Computed values

substitutional C at the Si site near the interface between SiO₂ and the polar faces of 4H-SiC, 1.3 Å into the amorphous SiO2 from interface 2, the C face, (000-1), of 4H-SiC against SiO2, at a site bonded to 4 O by HISS (remark: one site in one model; shallow levels aren't counted; includes a wider rearrangement of the stack; involves a charge that breaks a bond of the interface's own) -> stable charge state q at E_F = E_V (4H-SiC) 2 e, stable charge state for E_F at the 4H-SiC conduction band minimum -2 e